Computed values

| Formula | Space group | Case | Theory | Remark | Isotropic ¹³C hyperfine coupling a [MHz] | Axial ¹³C hyperfine coupling b (A∥ = a + 2b) [MHz] | Net spin on the atom (in its Voronoi cell) [electrons] | Net s spin on the atom (in its PAW sphere) [electrons] | Net p spin on the atom (in its PAW sphere) [electrons] |
|---|---|---|---|---|---|---|---|---|---|
| 4H-SiC | P63mc | V(Si)-S(C) pair, 4H polytype, charge +1, spin 3/2, on the hexagonal site of Si and the quasi-cubic site of C, about Cs symmetry, nucleus: C with 4 Si at 1.88 to 1.89 Å, 2.91 Å from the atom with the most spin, mean of 2 alike | HSE | a state with opposed spins is lower; the ground state is unsure | 6.41 | 1.78 | 0.047 | 0.004 | 0.027 |